With DFT (r2SCAN), we obtain for Cu8Si (I4/mmm) a ratio of absorption cross-section to particle volume for a small sphere suspended in water at wavelengths of 400 to 700 nm of 26 μm²/μm³ and a ratio of absorption cross-section to particle volume for a small sphere suspended in water at wavelengths of 700 to 1350 nm of 1.5 μm²/μm³.
With r²SCAN+rVV10, we obtain for the Yb-Au-Bi compound YbAuBi (No. 186) a ratio of absorption cross-section to particle volume for a small sphere suspended in water at wavelengths of 400 to 700 nm of 8.8 μm²/μm³ and a ratio of absorption cross-section to particle volume for a small sphere suspended in water at wavelengths of 700 to 1350 nm of 4.6 μm²/μm³.
Calculations on lanthanum nickel phosphide (La2Ni4P3) (No. 119) with DFT (r2SCAN) yield a ratio of absorption cross-section to particle volume for a small sphere suspended in water at wavelengths of 400 to 700 nm of 15 μm²/μm³ and a ratio of absorption cross-section to particle volume for a small sphere suspended in water at wavelengths of 700 to 1350 nm of 5.4 μm²/μm³.
With DFT (r2SCAN), we obtain for the Dy-Hg compound DyHg (No. 221) a ratio of absorption cross-section to particle volume for a small sphere suspended in water at wavelengths of 400 to 700 nm of 16 μm²/μm³ and a ratio of absorption cross-section to particle volume for a small sphere suspended in water at wavelengths of 700 to 1350 nm of 7.3 μm²/μm³.
With DFT (r2SCAN), we obtain for strontium copper germanide (SrCu3Ge2) (No. 12) a ratio of absorption cross-section to particle volume for a small sphere suspended in water at wavelengths of 400 to 700 nm of 22 μm²/μm³ and a ratio of absorption cross-section to particle volume for a small sphere suspended in water at wavelengths of 700 to 1350 nm of 6.6 μm²/μm³.
With DFT (r2SCAN), we obtain for hafnium titanium carbide (Hf2Ti3C4) (No. 12) a ratio of absorption cross-section to particle volume for a small sphere suspended in water at wavelengths of 400 to 700 nm of 13 μm²/μm³ and a ratio of absorption cross-section to particle volume for a small sphere suspended in water at wavelengths of 700 to 1350 nm of 5.4 μm²/μm³.
With DFT (r2SCAN), we obtain for CaY2Ni4Ga2 (C2/m) a ratio of absorption cross-section to particle volume for a small sphere suspended in water at wavelengths of 400 to 700 nm of 20 μm²/μm³ and a ratio of absorption cross-section to particle volume for a small sphere suspended in water at wavelengths of 700 to 1350 nm of 5.8 μm²/μm³.
With DFT (r2SCAN), we obtain for barium platinum sulfide (Ba6Pt2S) (No. 148) a ratio of absorption cross-section to particle volume for a small sphere suspended in water at wavelengths of 400 to 700 nm of 26 μm²/μm³ and a ratio of absorption cross-section to particle volume for a small sphere suspended in water at wavelengths of 700 to 1350 nm of 15 μm²/μm³.